r²SCAN run on near-interface N_O plus H in an a-Al2O3/a-InGaZnO4 stack, 2.7 Å from interface 2 on the amorphous InGaZnO4 side (remark: one site in one model; a metastable level in HSE06; the glass itself may hold the carrier; includes a wider rearrangement of the stack; an unsure charge correction; its depth differs with its charge; the same calculation in HSE06 missed its lab check) finished: +3/+2 trap level above the valence band edge of amorphous InGaZnO4 = 1.27 eV
HISS run on O vacancy near the amorphous SiO2/amorphous InGaZnO4 interface (model 2), a-SiO2 side, 4.4 Å from interface 2, site with 2 Si nearest neighbors (remark: one site in one model; a metastable level in HSE06; the same calculation in HSE06 missed its lab check) finished: +2/+1 trap level above the valence band edge of amorphous InGaZnO4 = 3.22 eV, +1/0 trap level above the valence band edge of amorphous InGaZnO4 = 1.00 eV